Compound, Symmetry, System, Theory, Result
silicon, -, "defect pair of a substitutional platinum atom and a substitutional carbon atom (PtSi–CSi), charge -1, Cs but nearly C3v symmetry, local vibrational mode: the 2nd highest of 2", r²SCAN, ¹²C→¹³C isotope shift of the harmonic frequency for the defect's C atom -20.5 1/cm
4H-silicon carbide, P6_3mc, "defect pair of an interstitial hydrogen atom and a phosphorus substitutional on carbon (H_i–P_C), 4H polytype, charge 0, Cs symmetry, local vibrational mode: the 2nd highest of 3", r²SCAN, deuterium isotopic shift Δν in the harmonic approximation (D substituted for the defect H) -383.7 1/cm; harmonic isotopic frequency ratio ω_H/ωD (D substituted for the H atom of the defect) 1.358